Calculated properties

## fluorite ceric oxide
revPBE results
single-crystal elastic constant C33: 319 GPa
single-crystal elastic constant C44: 42.5 GPa
single-crystal elastic constant C66: 42.5 GPa
observed: C44 = 60 GPa (fluorite, single crystal, 298 K)